Computed values

## In7AlP8 (F-43m)
HSE06 results
mean atomic volume: 25.0 A^3/atom